Calculated properties

Compound	Case	Theory	Remark	gas-phase electronic component of the free-energy barrier at 25 °C [kJ mol⁻¹]	Solvation contribution to the Gibbs free energy of activation (implicit solvent, 25 °C) [kJ mol⁻¹]	Zero-point component ΔE_ZPE of the Gibbs activation energy at 25 °C [kJ mol⁻¹]	ΔH‡_thermal (25 °C, excl. ZPE) [kJ mol⁻¹]	−TΔS‡ at 25 °C [kJ mol⁻¹]
the aqueous cleavage of the Si-N bond of Si(NHSiH3)2F-NHSiH3 (a cluster model of silicon nitride) by H3PO4 with H3O⁺	3 further explicit waters, etchant at 1 mol/L, its parts already together, associative path	ωB97M-V/SMD//B3LYP-D4	this method missed its lab check; ωB97M-V's Si-N barriers are far below those from measured etch rates	-69.2	25.3	9.8	1.1	53.6